First-principles data

monoclinic Ba3CdSn2O8 (Pm, no. 6) was studied in DFT-HSE06, where its harmonic average of the effective mass of holes over crystal directions equals 2.268 m₀. rhombohedral CdHgZn2S4 (R3m, no. 160) (-4.5% uniaxial strain along [11-20], other dimensions held) was studied in r²SCAN+D3(BJ), where its computed energy gap equals 1.03 eV.